- Ag(111)/bixbyite-type In2O3(110) interface: r2SCAN+rVV10 with HSE06 band edges electron barrier 0.187 eV; vs experiment: Ag on In2O3: Schottky barrier for electrons = 0.22 eV (single crystal, melt-grown, cleaved in ultrahigh vacuum)
- Ru(0001) on SiO2(111) (α-cristobalite structure): r2SCAN+rVV10 with HSE06 band edges electron barrier 4.62 eV
- Ta(110) contact to monolayer α-In2Se3 (tetrahedral In down): r2SCAN+rVV10 with HSE06 band edges (remark: the sheet didn't stay whole; this method failed a lab check: a barrier's change between two contacts, against spectra) electron barrier 0.540 eV, hole barrier 0.997 eV
- Be(0001) (P63/mmc) on top of SrZrO3(010) (Pnma): r2SCAN+rVV10 with HSE06 band edges (remark: this method failed a lab check: a barrier's change between two metals on one substrate) electron barrier 1.81 eV, hole barrier 3.49 eV
- Al(111) (Fm-3m) on top of BaSe(100) (Fm-3m): r2SCAN+rVV10 with HSE06 band edges (remark: this method failed a lab check: a barrier's change between two metals on one substrate) electron barrier 0.426 eV, hole barrier 2.24 eV
- LaTe(100) (Fm-3m) on top of CdP2(010) (Pna21): r2SCAN+rVV10 with HSE06 band edges (remark: this method failed a lab check: a barrier's change between two metals on one substrate) electron barrier 1.01 eV, hole barrier 1.11 eV
- Pt5Se4(001) (P21/c) on top of CaH2(100) (Pnma): r2SCAN+rVV10 with HSE06 band edges (remark: this method failed a lab check: a barrier's change between two metals on one substrate) electron barrier 2.21 eV, hole barrier 1.91 eV
- Y2BiO2(103) (I4/mmm) on top of RbLaO2(10-14) (R-3m), fit 2: r2SCAN+rVV10 with HSE06 band edges (remark: this method failed a lab check: a barrier's change between two metals on one substrate) electron barrier 1.54 eV, hole barrier 3.20 eV
- IrSi/AlGaSb2(110) contact: r2SCAN with HSE06 band edges (remark: this method failed a lab check: a barrier's change between two contacts on one III–V crystal; this method failed a lab check: a barrier's change between two nitrides or other such compounds on Si or Ge) electron barrier 0.481 eV, hole barrier 0.366 eV
- Pt(111) (Fm-3m) on top of BaSiO3(001) (P212121), fit 2: r2SCAN+rVV10 with HSE06 band edges (remark: this method failed a lab check: a barrier's change between two metals on one substrate) electron barrier 3.25 eV, hole barrier 3.21 eV
- PtGe/GaP(110) contact: r2SCAN with HSE06 band edges (remark: this method failed a lab check: a barrier's change between two contacts on one III–V crystal; this method failed a lab check: a barrier's change between two nitrides or other such compounds on Si or Ge) electron barrier 1.59 eV, hole barrier 0.640 eV
- Ni3S2(10-11) (R32) on top of TbN(100) (Fm-3m): r2SCAN+rVV10 with HSE06 band edges (remark: this method failed a lab check: a barrier's change between two metals on one substrate; 4f levels left out) electron barrier 0.266 eV, hole barrier 0.463 eV
- Ag(111) (Fm-3m) on top of Ca2Al2O5(010) (Ima2): r2SCAN+rVV10 with HSE06 band edges (remark: this method failed a lab check: a barrier's change between two metals on one substrate) electron barrier 1.93 eV, hole barrier 3.36 eV
- Fm-3m Cu(111) on I4/mmm La2O2Te(101): r2SCAN+rVV10 with HSE06 band edges (remark: this method failed a lab check: a barrier's change between two metals on one substrate) electron barrier 1.82 eV, hole barrier 0.798 eV
- LaRu2(111) (Fd-3m) on top of HgCdTe2(001) (P-4m2) [zincblende (100)]: r2SCAN+rVV10 with HSE06 band edges (remark: this method failed a lab check: a barrier's change between two metals on one substrate) electron barrier -0.415 eV, hole barrier 0.848 eV
- Pd2Si(10-10) (P-62m) on top of BaTiO3(110) (P4mm): r2SCAN+rVV10 with HSE06 band edges (remark: this method failed a lab check: a barrier's change between two metals on one substrate) electron barrier 0.0443 eV, hole barrier 3.24 eV